Task: estimate the HSE06 on r2SCAN geometries result for an O atom (bonded to 1 In and 3 Zn; 2.81 Å from the defect) at an O vacancy with one H 3.2 Å away (charge -1; as H on metal; the missing O was bonded to 4 Zn; the metals nearest to the vacant site are Zn at 1.5 Å, Zn at 1.6 Å, Zn at 2.0 Å, Zn at 2.7 Å and Zn at 3.2 Å) in a-InZnO (In:Zn = 1:3) (remark: such values missed their lab check; a learned potential made the glass; it may ionize in a larger cell; metals trap two of the electrons, and in HSE06 such forms are almost never as stable as charge +1).
Answer: nuclear quadrupole coupling constant C_Q of ¹⁷O -2.24 MHz

Task: estimate the LAK on r2SCAN geometries result for an O atom (neighbours Ga at 1.82 Å (which has 4 O), Ga at 1.90 Å (5 O), Ga at 1.96 Å (5 O); 2.24 Å from the defect) at an O vacancy holding one H (charge +1; as H on metal; the missing O was bonded to 1 In and 3 Ga; nearest metals Ga at 1.9 Å, Ga at 2.1 Å, Ga at 2.5 Å, In at 2.5 Å and Ga at 3.2 Å) in non-crystalline In–Ga–Zn oxide with [In]:[Ga]:[Zn] = 1:4:1 (remark: such values missed their lab check; a learned potential made the glass).
Answer: nuclear quadrupole coupling constant C_Q of ¹⁷O 4.34 MHz and η_Q 0.55

Q: What does LAK on r2SCAN geometries give for an O atom (bonded to 2 Ga and 2 Zn; 3.11 Å from the defect) at an O vacancy (charge 0; the missing O was bonded to 2 Ga and 1 Zn; nearest metals Ga at 1.5 Å, Ga at 1.6 Å, Zn at 1.9 Å, Ga at 3.5 Å and Zn at 3.5 Å) in amorphous In-Ga-Zn oxide (In:Ga:Zn = 1:3:2) (remark: such values missed their lab check; a learned potential made the glass)?
A: The nuclear quadrupole coupling constant C_Q of ¹⁷O is 2.91 MHz.

Q: What does HSE06 on r2SCAN geometries give for an O atom (bonded to 3 In; 2.50 Å from the defect) at an O vacancy holding one H (charge -1; as H on metal; the missing O was bonded to 3 In and 1 Ga; nearest metals Ga at 1.7 Å, In at 2.0 Å, In at 2.4 Å, In at 2.7 Å and In at 2.9 Å) in a-InGaO (In:Ga = 1:1) (remark: such values missed their lab check; a learned potential made the glass; the structure isn't a minimum in HSE06; it may ionize in a larger cell; metals trap two of the electrons, and in HSE06 such forms are almost never as stable as charge +1)?
A: The nuclear quadrupole coupling constant C_Q of ¹⁷O is 5.71 MHz.

Q: What does r2SCAN meta-GGA give for an O atom (bonded to 2 In and 2 Ga at 1.88 to 2.29 Å) in amorphous In-Ga-Zn oxide (In:Ga:Zn = 3:2:1) (defect-free, quenched sample 7) (remark: such values missed their lab check; a learned potential made the glass)?
A: The nuclear quadrupole coupling constant C_Q of ¹⁷O is 3.29 MHz and the η_Q is 0.18.

Task: estimate the HSE06 on r2SCAN geometries result for an O atom (bonded to 2 Ga and 1 Zn; 3.38 Å from the defect) at interstitial H (charge +1; as a hydroxyl; nearest metals Ga at 2.2 Å, Ga at 2.4 Å, Ga at 2.6 Å, Ga at 3.1 Å and Zn at 3.3 Å) in amorphous Ga-Zn oxide (Ga:Zn = 2:1) (remark: such values missed their lab check; a learned potential made the glass).
Answer: nuclear quadrupole coupling constant C_Q of ¹⁷O 6.53 MHz

Task: estimate the r2SCAN meta-GGA result for an O atom (bonded to 2 Ga at 1.75 to 1.79 Å) in a-GaZnO (Ga:Zn = 5:1) (pristine, quenched model 4) (remark: such values missed their lab check; a learned potential made the glass; the sign means little, as η is near 1).
Answer: nuclear quadrupole coupling constant C_Q of ¹⁷O 4.56 MHz and η_Q 0.94

Task: estimate the r2SCAN meta-GGA result for an O atom (bonded to 1 In and 2 Ga at 1.86 to 2.11 Å) in non-crystalline In–Ga–Zn oxide with [In]:[Ga]:[Zn] = 2:3:1 (pristine, quenched model 3) (remark: such values missed their lab check; a learned potential made the glass).
Answer: nuclear quadrupole coupling constant C_Q of ¹⁷O 5.93 MHz and η_Q 0.62

Q: What does HSE06 on r2SCAN geometries give for an O atom (bonded to 2 In, 1 Ga and 1 Zn at 1.80 to 2.26 Å) in amorphous In-Ga-Zn oxide (In:Ga:Zn = 3:1:1) (defect-free, quenched sample 5) (remark: such values missed their lab check; a learned potential made the glass)?
A: The nuclear quadrupole coupling constant C_Q of ¹⁷O is -2.39 MHz.

Task: estimate the HSE06 on r2SCAN geometries result for an O atom (bonded to 2 In and 2 Zn at 1.96 to 2.23 Å) in a-InZnO (In:Zn = 1:2) (pristine, quenched model 4) (remark: such values missed their lab check; a learned potential made the glass).
Answer: nuclear quadrupole coupling constant C_Q of ¹⁷O -2.53 MHz

Q: What does r2SCAN meta-GGA give for an O atom (bonded to 2 In and 2 Zn at 2.04 to 2.22 Å) in amorphous In-Zn oxide (In:Zn = 1:1) (defect-free, quenched sample 5) (remark: such values missed their lab check; a learned potential made the glass)?
A: The nuclear quadrupole coupling constant C_Q of ¹⁷O is 1.73 MHz and the η_Q is 0.35.

Task: estimate the HSE06 on r2SCAN geometries result for an O atom (bonded to 3 In and 1 Zn; 3.00 Å from the defect) at an O vacancy with one H 2.5 Å away (charge -1; as H on metal; the missing O was bonded to 2 In and 2 Zn; the metals nearest to the vacant site are In at 1.6 Å, In at 1.9 Å, In at 2.5 Å, Zn at 2.5 Å and Zn at 2.8 Å) in non-crystalline In–Ga–Zn oxide with [In]:[Ga]:[Zn] = 5:1:6 (remark: such values missed their lab check; a learned potential made the glass; it may ionize in a larger cell; metals trap two of the electrons, and in HSE06 such forms are almost never as stable as charge +1; includes a lasting rearrangement of the glass; the sign means little, as η is near 1).
Answer: nuclear quadrupole coupling constant C_Q of ¹⁷O 2.60 MHz

Task: estimate the LAK on r2SCAN geometries result for an O atom (bonded to 3 In; 3.37 Å from the defect) at interstitial H (charge +1; as a hydroxyl; nearest metals In at 2.6 Å, In at 2.7 Å, In at 2.8 Å, In at 2.9 Å and In at 3.1 Å) in a-InZnO (In:Zn = 5:1) (remark: such values missed their lab check; a learned potential made the glass).
Answer: nuclear quadrupole coupling constant C_Q of ¹⁷O 4.13 MHz

Q: What does r2SCAN meta-GGA give for an O atom (bonded to 2 In and 2 Zn at 1.97 to 2.27 Å) in non-crystalline In–Ga–Zn oxide with [In]:[Ga]:[Zn] = 1:1:4 (pristine, quenched model 6) (remark: such values missed their lab check; a learned potential made the glass)?
A: The nuclear quadrupole coupling constant C_Q of ¹⁷O is -2.27 MHz and the η_Q is 0.34.

Q: What does LAK on r2SCAN geometries give for an O atom (bonded to 2 Ga and 2 Zn; 3.71 Å from the defect) at an O vacancy holding two H (charge +2; as one H on metal and a hydroxyl; the missing O was bonded to 2 Ga and 1 Zn; nearest metals Zn at 1.7 Å, Ga at 1.8 Å, Ga at 3.0 Å, Ga at 3.1 Å and Ga at 3.6 Å) in a-GaZnO (Ga:Zn = 1:1) (remark: such values missed their lab check; a learned potential made the glass; includes a lasting rearrangement of the glass)?
A: The nuclear quadrupole coupling constant C_Q of ¹⁷O is 2.78 MHz.

Task: estimate the r2SCAN meta-GGA result for an O atom (bonded to 1 In and 2 Zn; to 1 In and 3 Zn without the defect; 2.99 Å from the defect) at two interstitial H from a split H2 (charge 0; as one H on metal and a hydroxyl; the metals nearest to either H are Zn at 1.6 Å, Zn at 1.7 Å, In at 2.6 Å, Zn at 2.6 Å and In at 2.6 Å) in a-InZnO (In:Zn = 2:1) (remark: such values missed their lab check; a learned potential made the glass).
Answer: nuclear quadrupole coupling constant C_Q of ¹⁷O 4.02 MHz and η_Q 0.68

Q: What does LAK on r2SCAN geometries give for an O atom (bonded to 1 In, 1 Ga and 1 Zn; 3.73 Å from the defect) at an O vacancy (charge +2; the missing O was bonded to 1 In, 2 Ga and 1 Zn; nearest metals Ga at 2.1 Å, Ga at 2.3 Å, In at 2.7 Å, Ga at 3.0 Å and Zn at 3.0 Å) in non-crystalline In–Ga–Zn oxide with [In]:[Ga]:[Zn] = 2:1:1 (remark: such values missed their lab check; a learned potential made the glass; includes a lasting rearrangement of the glass)?
A: The nuclear quadrupole coupling constant C_Q of ¹⁷O is 4.51 MHz.

Q: What does r2SCAN meta-GGA give for an O atom (bonded to 3 Ga; 3.92 Å from the defect) at an O vacancy (charge 0; the missing O was bonded to 3 Ga; nearest metals Ga at 2.1 Å, Ga at 2.1 Å, Ga at 2.3 Å, Ga at 3.0 Å and Ga at 3.2 Å) in amorphous Ga2O3 (remark: such values missed their lab check; a learned potential made the glass)?
A: The nuclear quadrupole coupling constant C_Q of ¹⁷O is 5.98 MHz and the η_Q is 0.27.

Q: What does r2SCAN meta-GGA give for an O atom (bonded to 1 In, 1 Ga and 2 Zn at 1.85 to 2.17 Å) (the lower in coupling of 2 such) in amorphous In-Ga-Zn oxide (In:Ga:Zn = 5:1:3) (defect-free, quenched sample 5) (remark: such values missed their lab check; a learned potential made the glass)?
A: The nuclear quadrupole coupling constant C_Q of ¹⁷O is -2.71 MHz and the η_Q is 0.16.

Task: estimate the r2SCAN meta-GGA result for an O atom (bonded to 4 Zn; to 1 Ga and 3 Zn without the defect; 2.36 Å from the defect) at an O vacancy with one H 3.9 Å away (charge -1; as H on metal; the missing O was bonded to 1 Ga and 3 Zn; the metals nearest to the vacant site are Zn at 1.5 Å, Zn at 1.6 Å, Zn at 1.8 Å, Zn at 2.0 Å and Zn at 3.3 Å) in a-GaZnO (Ga:Zn = 1:2) (remark: such values missed their lab check; a learned potential made the glass; metals trap two of the electrons, and in HSE06 such forms are almost never as stable as charge +1).
Answer: nuclear quadrupole coupling constant C_Q of ¹⁷O -1.60 MHz and η_Q 0.50

Task: estimate the r2SCAN meta-GGA result for an O atom (bonded to 3 In at 2.06 to 2.19 Å) in a-InGaO (In:Ga = 3:1) (pristine, quenched model 6) (remark: such values missed their lab check; a learned potential made the glass).
Answer: nuclear quadrupole coupling constant C_Q of ¹⁷O 5.21 MHz and η_Q 0.19

Task: estimate the HSE06 on r2SCAN geometries result for an O atom (bonded to 3 Ga; 3.87 Å from the defect) at an O vacancy (charge 0; the missing O was bonded to 1 In and 2 Ga; nearest metals In at 1.6 Å, Ga at 1.7 Å, Ga at 2.4 Å, Ga at 3.2 Å and Ga at 3.7 Å) in a-InGaO (In:Ga = 1:2) (remark: such values missed their lab check; a learned potential made the glass).
Answer: nuclear quadrupole coupling constant C_Q of ¹⁷O 6.86 MHz

Q: What does HSE06 on r2SCAN geometries give for an O atom (bonded to 1 In and 2 Ga at 1.82 to 2.16 Å) in a-InGaO (In:Ga = 2:1) (pristine, quenched model 5) (remark: such values missed their lab check; a learned potential made the glass)?
A: The nuclear quadrupole coupling constant C_Q of ¹⁷O is 5.75 MHz.

Q: What does HSE06 on r2SCAN geometries give for an O atom (bonded to 3 Ga; 2.66 Å from the defect) at an O vacancy (charge +2; the missing O was bonded to 1 In, 1 Ga and 1 Zn; nearest metals Ga at 1.9 Å, Zn at 2.1 Å, In at 3.0 Å, In at 3.1 Å and In at 3.4 Å) in non-crystalline In–Ga–Zn oxide with [In]:[Ga]:[Zn] = 1:2:1 (remark: such values missed their lab check; a learned potential made the glass; the structure isn't a minimum in HSE06; includes a lasting rearrangement of the glass)?
A: The nuclear quadrupole coupling constant C_Q of ¹⁷O is 6.62 MHz.

Q: What does LAK on r2SCAN geometries give for an O atom (bonded to 2 In and 1 Zn; 2.98 Å from the defect) at an O vacancy with one H 3.5 Å away (charge -1; as H on metal; the missing O was bonded to 1 In and 3 Zn; the metals nearest to the vacant site are In at 1.6 Å, In at 1.8 Å, Zn at 2.0 Å, Zn at 3.6 Å and In at 3.9 Å) in amorphous phase of InGaZnO4 (270 K/ps quench) (remark: such values missed their lab check; a learned potential made the glass; metals trap two of the electrons, and in HSE06 such forms are almost never as stable as charge +1; includes a lasting rearrangement of the glass)?
A: The nuclear quadrupole coupling constant C_Q of ¹⁷O is 3.49 MHz.

Q: What does r2SCAN meta-GGA give for an O atom (bonded to 1 In and 2 Ga; 3.91 Å from the defect) at an O vacancy (charge +2; the missing O was bonded to 3 Ga; nearest metals Ga at 1.4 Å, Ga at 2.2 Å, Ga at 2.4 Å, Ga at 3.4 Å and Ga at 3.5 Å) in a-InGaO (In:Ga = 1:5) (remark: such values missed their lab check; a learned potential made the glass; the structure isn't a minimum in HSE06; includes a lasting rearrangement of the glass)?
A: The nuclear quadrupole coupling constant C_Q of ¹⁷O is 5.11 MHz and the η_Q is 0.34.

Task: estimate the HSE06 on r2SCAN geometries result for an O atom (bonded to 3 In and 1 Ga; 3.68 Å from the defect) at an O vacancy (charge +2; the missing O was bonded to 2 In and 1 Zn; nearest metals Zn at 2.2 Å, In at 2.3 Å, In at 2.9 Å, Ga at 3.0 Å and In at 3.6 Å) in non-crystalline In–Ga–Zn oxide with [In]:[Ga]:[Zn] = 10:1:1 (remark: such values missed their lab check; a learned potential made the glass).
Answer: nuclear quadrupole coupling constant C_Q of ¹⁷O 3.13 MHz

Task: estimate the r2SCAN meta-GGA result for an O atom (bonded to 3 In at 2.04 to 2.22 Å) in non-crystalline In–Ga–Zn oxide with [In]:[Ga]:[Zn] = 4:1:1 (pristine, quenched model 7) (remark: such values missed their lab check; a learned potential made the glass).
Answer: nuclear quadrupole coupling constant C_Q of ¹⁷O 5.07 MHz and η_Q 0.38

Q: What does HSE06 on r2SCAN geometries give for an O atom (bonded to 2 In and 2 Zn; 3.31 Å from the defect) at interstitial H (charge -1; as a hydroxyl; nearest metals Zn at 2.5 Å, Zn at 2.5 Å, Zn at 2.7 Å, Ga at 2.8 Å and In at 3.1 Å) in non-crystalline In–Ga–Zn oxide with [In]:[Ga]:[Zn] = 1:1:2 (remark: such values missed their lab check; a learned potential made the glass; it may ionize in a larger cell; metals trap two of the electrons, and in HSE06 such forms are almost never as stable as charge +1; includes a lasting rearrangement of the glass)?
A: The nuclear quadrupole coupling constant C_Q of ¹⁷O is 3.57 MHz.

Q: What does LAK on r2SCAN geometries give for an O atom (bonded to 2 Ga and 1 Zn; 3.05 Å from the defect) at interstitial H (charge -1; as H on metal; nearest metals Zn at 1.6 Å, Zn at 1.7 Å, Zn at 2.7 Å, Zn at 2.9 Å and Zn at 3.0 Å) in amorphous Ga-Zn oxide (Ga:Zn = 1:5) (remark: such values missed their lab check; a learned potential made the glass; usually not the lowest form at this charge; includes a lasting rearrangement of the glass)?
A: The nuclear quadrupole coupling constant C_Q of ¹⁷O is 5.35 MHz.

Q: What does HSE06 on r2SCAN geometries give for an O atom (bonded to 3 In and 1 Zn; to 2 In and 2 Zn without the defect; 3.10 Å from the defect) at interstitial H (charge -1; as H on metal; nearest metals Zn at 1.7 Å, In at 1.9 Å, Zn at 2.9 Å, Zn at 3.4 Å and Ga at 3.5 Å) in non-crystalline In–Ga–Zn oxide with [In]:[Ga]:[Zn] = 2:1:3 (remark: such values missed their lab check; a learned potential made the glass; usually not the lowest form at this charge; includes a lasting rearrangement of the glass)?
A: The nuclear quadrupole coupling constant C_Q of ¹⁷O is 2.28 MHz.

Task: estimate the r2SCAN meta-GGA result for an O atom (bonded to 4 In; 2.70 Å from the defect) at an O vacancy holding one H (charge +1; as H on metal; the missing O was bonded to 4 In; nearest metals In at 1.9 Å, In at 2.2 Å, In at 2.2 Å, In at 2.7 Å and In at 3.4 Å) in amorphous In2O3 (remark: such values missed their lab check; a learned potential made the glass).
Answer: nuclear quadrupole coupling constant C_Q of ¹⁷O 4.06 MHz and η_Q 0.18